crystal  space group  functional  calculated density [g/cm^3]  avg. NN distance rNN [Å]  lattice constant a [Å]  lattice parameter c [Å]  average Cu-site bond length (5 nearest neighbors) [Å]
Cd4CuO5  #87  r2SCAN meta-GGA  7.894  2.168  7.221  4.787  2.149